Within MPB, on r²SCAN with the gap of HSE06, tetragonal Lu$_3$Mg$_2$GaTi$_2$O$_{12}$ (space group I4$_1$/acd) is found to have a shortest wavelength at which a waveguide's dispersion is anomalous of 577 nm.
Within PBEsol, monoclinic MnBeB$_3$ (space group P2/m) is found to have a shear modulus of 194 GPa and a Young's modulus of 458 GPa.